| Crystal | Space group | Functional | Remark | Result |
|---|---|---|---|---|
| SrGeO4H2 | I-42d | HSE06 | - | clamped-ion dielectric permittivity ε(∞) 2.84; refraction index 1.69; refractive index anisotropy (Δn) 0.040; reflectivity below the band gap 0.065; electronic part of the polarisability (α$_{el}$) 8.19 Å³ per formula unit |
| Ba2FeF6 | Cmce | r²SCAN+U and HSE06 | - | clamped-ion dielectric permittivity ε(∞) 2.23; ionic permittivity 6.35; refraction index 1.49; refractive index anisotropy (Δn) 0.008; reflectivity below the band gap 0.039; electronic part of the polarisability (α$_{el}$) 11.3 Å³ per formula unit |
| Ca$_2$ZrTiGe$_2$O$_{10}$ | P$\bar{1}$ | HSE06 | - | clamped-ion dielectric permittivity ε(∞) 3.69; refraction index 1.92; refractive index anisotropy (Δn) 0.123; reflectivity below the band gap 0.099; electronic part of the polarisability (α$_{el}$) 22.8 Å³ per formula unit |
| ZnP$_4$ | P4$_1$2$_1$2 | HSE06 | - | clamped-ion dielectric permittivity ε(∞) 11.6; refraction index 3.40; refractive index anisotropy (Δn) 0.039; reflectivity below the band gap 0.298; electronic part of the polarisability (α$_{el}$) 17.0 Å³ per formula unit |
| Ba$_3$Rh(BO$_3$)$_3$ | R$\bar{3}$ | r2SCAN | - | clamped-ion dielectric permittivity ε(∞) 3.79; ionic permittivity 6.59; refraction index 1.95; refractive index anisotropy (Δn) 0.136; reflectivity below the band gap 0.103; electronic part of the polarisability (α$_{el}$) 24.3 Å³ per formula unit |
| Na2CrH2F8 | C2/m | r²SCAN+U and HSE06 | - | clamped-ion dielectric permittivity ε(∞) 2.12; ionic permittivity 3.63; refraction index 1.46; refractive index anisotropy (Δn) 0.018; reflectivity below the band gap 0.035; electronic part of the polarisability (α$_{el}$) 9.14 Å³ per formula unit |
| Sr2ScGaO5 | Ima2 | HSE06 | - | clamped-ion dielectric permittivity ε(∞) 3.46; refraction index 1.86; refractive index anisotropy (Δn) 0.029; reflectivity below the band gap 0.090; electronic part of the polarisability (α$_{el}$) 13.7 Å³ per formula unit |
| AgGeNbO$_5$ | C2/c | r2SCAN | has imaginary modes | clamped-ion dielectric permittivity ε(∞) 4.74; refraction index 2.18; refractive index anisotropy (Δn) 0.147; reflectivity below the band gap 0.137; electronic part of the polarisability (α$_{el}$) 13.9 Å³ per formula unit; frequency of the highest polar LO mode 871 cm-1 |